[HSE06] I-WCu2S4: computed direct gap E_g^dir = 2.69 eV
[r2SCANh] CaRhO3 in Cmcm: computed direct gap E_g^dir = 1.21 eV, ρ = 5.76 g/cm³
[HSE06] Ra3Tm4O9 in R-3 (remark: 4f levels left out): computed direct gap E_g^dir = 4.72 eV
[HSE06] GeAs4Te7 in P-3m1: computed direct gap E_g^dir = 0.51 eV